Computed values

DD-r2SCAN run on quartz (SiO2) [P3_221], Nb-on-Si substitution (Nb_Si), ground-state structure at each charge state q (remark: not checked against measurements) finished: defect relaxation volume in charge state +1 at E_F = E_VBM = 11.7 Å³, relaxation volume of the defect with charge +1, electron chemical potential at the CBM = 32.4 Å³, biaxial strain coefficient of the formation energy ((001) plane, tensile strain positive) in charge state +1, Fermi energy at the valence-band maximum = -41 meV/%, strain derivative of the defect formation energy for uniaxial stress along [100] (tensile strain positive), charge state +1, E_F at the VBM, minimum over defect orientations = -36 meV/%, maximum strain derivative of the defect formation energy over orientations, uniaxial tension along [100], charge state +1, Fermi level at the VBM = 20 meV/%
r2SCAN+rVV10 run on layered Ruddlesden-Popper perovskite Ca3Hf2O7, (001) film at +2% biaxial strain, space group Cmc21, the ideal Ruddlesden-Popper cell's axes a ≤ b (remark: not checked against measurements) finished: unit cell parameter a = 4.083 Å, lattice constant b = 4.083 Å, cell length c = 19.440 Å, V_cell/Z = 162.04 Å³, ⟨B–X–B⟩ angle (B = octahedral cation, X = bridging anion) = 148.6 °
LAK ΔSCF on r2SCAN geometries run on amorphous In-Ga mixed oxide with a molar In-to-Ga ratio of 3:1, In atom (with a share of the trapped electrons; neighbours O at 2.04, 2.10 and 2.13 Å; nearest metal Ga at 2.50 Å; 3.95 Å from the defect) at interstitial H (charge -1; as a hydroxyl; nearest metals Ga at 2.5 Å, Ga at 2.5 Å, In at 2.5 Å, In at 2.6 Å and In at 2.7 Å) (remark: not checked against measurements; a learned potential made the glass; metals trap two of the electrons, and in HSE06 such forms are almost never as stable as charge +1; without the cell's charged background, about 0.2 eV higher per unit of positive charge) finished: In 3d XPS binding energy shift vs. the mean over In atoms in the defect-free film = -0.38 eV
r2SCAN+rVV10//rev-vdW-DF2 run on H scission step BH2OC(CH3)(CHC(CH3)(O))* → BHOC(CH3)(CHC(CH3)(O))* + H* on the (0001) facet of Ru (remark: the same calculation in rev-vdW-DF2 missed its lab check) finished: activation barrier relative to the adsorbed reactant = 0.03 eV, saddle-point energy with respect to the gaseous reactant = -3.26 eV
HSE06 on r2SCAN+rVV10 geometries run on 4-layer MoSe2 structure ordered AbA, BaB, AbA, BaB from bottom to top, stacking order: bottom → top, anions: uppercase (remark: not checked against measurements) finished: layer 1 contribution to the CBM (layers counted from the bottom) = 14 %, layer 2 contribution to the CBM (layers counted from the bottom) = 36 %, layer 3 contribution to the CBM (layers counted from the bottom) = 36 %, layer 4 contribution to the CBM (layers counted from the bottom) = 14 %
HSE06 run on an adatom of Bi on free-standing monolayer PdSe2 (pentagonal) (remark: such values missed their lab check) finished: (+/0) donor level above the valence band = 0.51 eV, (+/0) donor level below the conduction band = 1.71 eV, ε(+1/0) − E_vac = -5.47 eV, (0/-) acceptor level above the valence band = 1.76 eV, (0/-) acceptor level below the conduction band = 0.45 eV, ε(0/-1) − E_vac = -4.21 eV
GGA-PBEsol run on polar Pca2₁ phase of ZrO2 with 6.25 cat.% In and 6.25 cat.% Ta, 0 GPa, Zr28In2Ta2O64 quasirandom supercell, single configuration (remark: not checked against measurements) finished: ⟨ε_∞⟩ = 5.54
DD-RSH-CAM run on Hf1 O4 Zr1 [Cmmm], As at an interstitial site (As_i) (remark: the guest may have taken a host atom's site) finished: shortest As–O bond length, q = +3 = 1.72 Å
LDA run on w-BeO:Zn with Zn at 4.17% of cation sites, 0 GPa, Be46Zn2O48 quasirandom supercell, single configuration (remark: not checked against measurements) finished: low-frequency dielectric constant for E ⊥ c, clamped cell = 6.77, static dielectric tensor component ε_33 at fixed strain = 7.50, ε_∞ perpendicular to c = 3.15, electronic dielectric constant along [0001] = 3.21
ωB97M-V//ωB97X-D3(BJ) run on gas-phase dissociative ionization e⁻ + Ir(acac)(C4H6) → Ir(acac) + 1,3-C4H6⁺ + 2 e⁻, acac: acetylacetonato, ligand: butadiene (remark: not checked against measurements) finished: thermodynamic energy threshold E_thr at 0 K = 12.85 eV
r2SCAN with half a core hole run on amorphous InGaZnO_x (In/Ga/Zn molar ratio 5/1/6), O atom (neighbours Zn at 1.92 Å (which has 4 O), In at 2.15 Å (5 O), In at 2.25 Å (6 O), In at 2.33 Å (6 O)), pristine, quenched model 4, 1 eV broadening, energies calibrated against the measured ZnO peak (remark: such values missed their lab check; a learned potential made the glass) finished: onset energy of the oxygen K-edge NEXAFS spectrum at the 0.25 Mb level = 531.52 eV, center of gravity of the O K-edge absorption from 528 to 548 eV = 538.35 eV, O K-edge XAS peak position (1st of 3 peaks) = 533.5 eV, energy of the 2nd of 3 peaks in the O K-edge XANES = 539.1 eV, energy of the 3rd of 3 peaks in the O K-edge XAS spectrum = 544.5 eV
ωB97M-V/SMD//B3LYP-D4 run on aqueous cleavage of the Si-H bond of Si(SiH3)3-H (a cluster model of silicon) by water (helped by ethylenediamine), extra explicit waters: 3, etchant: 1 M, mechanism: associative (remark: this method missed its lab check) finished: reactant-complex free energy at 25 °C, referenced to the free reactants = 23.7 kJ mol⁻¹, ΔG of TS1 for Si-O bond formation at 25 °C with respect to the separate reactants = 72.3 kJ mol⁻¹, ΔG(INT) vs. separated reactants (adduct, 25 °C) = 58.1 kJ mol⁻¹, Gibbs free energy of TS2 (Si–H bond cleavage with H transfer) relative to the separated reactants at 25 °C = 90.5 kJ mol⁻¹, G_rel of the product complex (25 °C, reference: infinitely separated reactants) = -20.9 kJ mol⁻¹
GGA-PBEsol run on Pt [Fm-3m], unsupported nanowire of diameter 1.26 nm with its axis along [110], made, 23-atom repeat unit finished: mean change in bond length after relaxation, relative to the as-cut structure = -0.9 %, greatest width of the nanowire between atomic centres = 11.4 Å
ωB97M-V/SMD//B3LYP-D4 run on aqueous cleavage of the Si-O bond of Si(OSi(OH)3)2F-OSi(OH)3 (a cluster model of SiO2) by OH⁻, extra explicit waters: 3, etchant: 1 M, mechanism: associative (remark: this method missed its lab check; the change with temperature is unreliable) finished: maximum Gibbs energy rise from the reactants or any minimum to a later transition state at 80 °C = 58.0 kJ mol⁻¹, log10 of the per-bond transition state theory rate in s⁻¹ at 80 °C in 1 M etchant = 4.3
r²SCAN run on fcc Ir [Fm-3m], diffusion of Ir-site Zn via Ir vacancies, path: the lowest for long-range travel (remark: the same calculation in PBEsol missed its lab check) finished: migration volume ΔV_m = ∂E_m/∂P = 2.3 Å³, strain derivative of the migration barrier for biaxial strain in the (111) plane (tensile positive), minimum over orientations = -143 meV/%, dE_m/dε for in-plane biaxial strain, (111) plane (ε > 0 in tension, max. over orientations) = -48 meV/%, lower limit over orientations of the slope of hopping barrier versus tensile strain, uniaxial loading along [100] = -148 meV/%, max. dE_m/dε over orientations (uniaxial stress ∥ [100], tensile ε > 0) = 39 meV/%
RPBE//rev-vdW-DF2 run on reaction SiHF3* → SiHF2* + F* on Ru/Si-terminated CsCl-type RuSi(110) (remark: not checked against measurements; a pose with a barely broken bond is lower) finished: reaction energy at infinite separation of the adsorbed species = -0.23 eV
detailed balance with unit sticking on rev-vdW-DF2 run on SiH2Cl2 adsorbed on Si-terminated HfSi(210) (axes b < c < a) (remark: this method missed its lab check on binding energies) finished: desorption rate constant at 200 °C, log10(k/s⁻¹) = -1.2, desorption rate constant at 300 °C, log10(k/s⁻¹) = 1.9, desorption rate constant at 400 °C, log10(k/s⁻¹) = 4.0
r2SCAN + SOC run on Cd2 Sr1 [Imma], r²SCAN geometry, a < b < c setting finished: (ρ₀λ)_a, constant mean free path = 19.9 ×10⁻¹⁶ Ω m², (ρ₀λ)_b, constant mean free path = 23.0 ×10⁻¹⁶ Ω m², ρλ along the c axis at constant λ = 21.1 ×10⁻¹⁶ Ω m², resistivity-mean free path product ρλ in the constant-λ approximation (from the orientationally averaged conductivity) = 21.3 ×10⁻¹⁶ Ω m²
B3LYP-D4/C-PCM run on the aqueous cleavage of the Si-Si bond of Si(OH)3-SiH3 (a cluster model of silicon) by water, 4 further explicit waters, in pure water, associative path (remark: this method missed its lab check) finished: Gibbs free energy rise ΔG (25 °C, between the two barrier-defining points of ωB97M-V) = 103.3 kJ mol⁻¹
LAK on r2SCAN geometries run on amorphous InGaZnO_x (In/Ga/Zn molar ratio 4/1/1), O atom (bonded to 1 In, 2 Ga and 1 Zn at 1.90 to 2.33 Å), quenched, defect-free, sample ID 2 (remark: such values missed their lab check; a learned potential made the glass) finished: C_Q (e²qQ/h) of ¹⁷O = 3.42 MHz
ωB97M-V//ωB97X-D3(BJ) run on gas-phase ion-pair formation e⁻ + MoCp(CO)2(NO) → MoCp(CO)(NO)⁻ + CO⁺ + e⁻ (remark: not checked against measurements) finished: thermodynamic energy threshold E_thr at 0 K = 14.72 eV
HSE06 on r2SCAN+rVV10 geometries run on 180° ferroelectric domain wall parallel to (100) in the polar orthorhombic (Pca2_1) phase of Hf0.75Zr0.25O2, with the tetragonal pattern kept and the polar layers in register, cations ordered with one Zr in each 12-atom cell (remark: not checked against measurements) finished: calculated band gap (of a single domain, on the supercell's k-mesh) = 5.8 eV, calculated band gap (with the walls, on the supercell's k-mesh) = 5.6 eV, ΔE_VBM relative to a single domain = 0.12 eV, conduction band minimum relative to that of a single domain = -0.09 eV
r2SCAN+rVV10//rev-vdW-DF2 run on reaction 3 Ni(iPr-dad)2(g) + 1/2 [AlCl3]2(g) → Ni3Al(s) + 6 CH3CCH(g) + 9 C2H2(g) + 12 HCN(g) + 39/2 H2(g) + 3 HCl(g), iPr-dad: 1,4-diisopropyl-1,4-diazabutadiene (remark: this method missed its lab check, putting depositions too far uphill) finished: ΔE_rxn (electronic) = 67.59 eV, Gibbs free energy of reaction at 200 °C and 1 bar partial pressure of each gas = 27.17 eV, Gibbs free energy of reaction at 300 °C and 1 bar partial pressure of each gas = 20.18 eV, Gibbs free energy of reaction at 400 °C and 1 bar partial pressure of each gas = 13.16 eV
rev-vdW-DF2 run on surface decomposition of CH3CC* to CH2CC* + H* on the Al termination of Al3Ta(110) finished: length of the breaking C-H bond in the transition state = 1.68 Å, imaginary frequency of the transition state (magnitude, rigid slab) = 1104 cm-1, net Bader charge of the adsorbate at the transition state = -3.01 e, ΔE_ZPE‡ for the forward reaction = -0.19 eV
ωB97M-V//ωB97X-D3(BJ) run on gaseous SnMe2F2, name: difluorodimethyltin (remark: not checked against measurements) finished: vertical ionization potential = 10.98 eV, adiabatic IP = 10.15 eV, adiabatic electron affinity EA_ad = 0.59 eV, vertical detachment energy of the anion = 2.47 eV
r2SCAN-D4//ωB97X-D3(BJ) run on gas-phase dissociation GaCl3(NCMe) → GaCl3 + MeCN, NCMe: acetonitrile (remark: not checked against measurements) finished: bond cleavage energy at 0 K = 0.93 eV
r2SCAN+rVV10 run on 180° ferroelectric domain wall parallel to (010) in the polar orthorhombic (Pca2_1) phase of Hf0.250Zr0.750O2, inverted tetragonal order, polar layers lined up across the wall, wall region of Pbca type, single disorder realization, 168 sites finished: monodomain lattice parameter a = 5.260 Å, lattice constant b (of a single domain) = 5.051 Å, single-domain lattice parameter c = 5.073 Å
PBEsol (partly with r2SCAN force constants) + T-matrix and Boltzmann transport run on Ga1 In1 O4 Zn1 [R3m], Be-on-Zn substitution (Be_Zn), ordered structure, neutral charge state, defect concentration 1×10²⁰ cm⁻³ (remark: the same calculation in r2SCAN missed its lab check; the real, disordered material conducts heat much less well) finished: avg. phonon-defect scattering rate (ΔIFC only, f = 0.5 THz) = 0.015 ns⁻¹, avg. phonon-defect scattering rate (ΔIFC only, f = 1 THz) = 0.17 ns⁻¹, avg. phonon-defect scattering rate (ΔIFC only, f = 1.5 THz) = 0.85 ns⁻¹, avg. phonon-defect scattering rate (ΔIFC only, f = 2 THz) = 1.9 ns⁻¹, avg. phonon-defect scattering rate (ΔIFC only, f = 3 THz) = 29 ns⁻¹, avg. phonon-defect scattering rate (ΔIFC only, f = 4 THz) = 43 ns⁻¹
vdW-DF2 run on MoO2Cl2 adsorbed on W(110), with half a layer of O in threefold hollows (2×1), coverage 0.88 per nm², intact (remark: not checked against measurements; partly dissociated, with a bond stretched by over 18%; at best metastable, as a reacted form is lower in r2SCAN+rVV10) finished: E_slab+ads − E_slab − E_ads,free = -1.48 eV
r2SCAN+rVV10 run on free-standing ZrO2 slab (parent phase: monoclinic P21/c, orientation: (101), cation layers: 8), pristine surface (remark: not checked against measurements) finished: mean cation–O bond length for 2-coordinate O at the surface = 2.00 Å, Bader partial charge averaged over surface oxygen atoms bridging 2 cations = -1.27 e, mean cation–O bond length for 3-coordinate O at the surface = 2.14 Å, Bader partial charge averaged over surface oxygen atoms bridging 3 cations = -1.32 e
GGA-PBEsol run on Mg3Au [P63/mmc], r2SCAN structure finished: (ρ₀λ)_a, constant mean free path = 12.7 ×10⁻¹⁶ Ω m², ρλ along the c axis at constant λ = 19.5 ×10⁻¹⁶ Ω m², resistivity-mean free path product ρλ in the constant-λ approximation (from the orientationally averaged conductivity) = 14.4 ×10⁻¹⁶ Ω m²
r2SCAN+rVV10 run on hydrogenated amorphous silicon carbide (SiC:H) with 42% H (modelled as Si40C44H60), one CH4 molecule, at one cell's bottleneck, centred 1.55 Å from the nearest atom of the undisturbed glass, closest contact H to H 1.59 Å, at the transition state (remark: the glass is a bond-switching model) finished: harmonic wavenumber ν̃ of the 7th highest guest mode in a rigid glass matrix = 1340 cm-1, harmonic wavenumber ν̃ of the 8th highest guest mode in a rigid glass matrix = 1320 cm-1, harmonic wavenumber ν̃ of the 9th highest guest mode in a rigid glass matrix = 1310 cm-1, harmonic wavenumber ν̃ of the 10th highest guest mode in a rigid glass matrix = 590 cm-1, harmonic wavenumber ν̃ of the 11th highest guest mode in a rigid glass matrix = 440 cm-1, harmonic wavenumber ν̃ of the 12th highest guest mode in a rigid glass matrix = 360 cm-1